DFT results

Q: What does rev-vdW-DF2//r2SCAN+rVV10 give for the reaction O-H* + AlCl3 → O-AlCl2* + HCl (first ligand exchange) on amorphous HfO2 with 6.7 OH per nm² (1.19 nm² cell) (remark: r2SCAN+rVV10 missed its lab check on barriers; a higher saddle may lie on the way; one patch of a glass that a learned potential made)?
A: The apparent barrier referenced to separated reactants is -1.61 eV and the reverse barrier from an intermediate is 0.52 eV.

Q: What does LC-ωPBE-D3(BJ)/SMD//B3LYP-D4 with no outer waters give for the reaction [Ni(H₂O)₆]²⁺(aq) + I⁻(aq) ⇌ [NiI(H₂O)₅]⁺(aq) + H₂O (remark: the same calculation in ωB97M-V/SMD missed its lab check; the method's mean absolute error on like measurements is 8.8 log units)?
A: The lg K for complex formation at 25 °C is 4.9.

Task: estimate the r2SCAN on r2SCAN+rVV10 geometries result for a surface Ir atom (bonded to 9 Ir, and to F of the adsorbate; 1.3 Å below the adsorbate-free surface's top heavy atom) beside intact adsorbed BF3 on Ir(111) slab with a p(2×2) array of O adatoms in threefold fcc positions (¼ monolayer) (coverage = 0.98/nm2) (remark: a bond of the surface opens).
Answer: ground-state QTAIM charge of Ir 0.19 e and Bader atomic charge q(Ir) in the core-hole final state, hole charge counted 0.01 e

Task: estimate the B2GP-PLYP-D3(BJ)//ωB97X-D3(BJ) result for the gas-phase dissociation Si(NMe2)3(OH) → Si(NMe2)3 + OH (remark: not checked against measurements).
Answer: dissociation energy at 0 K 5.68 eV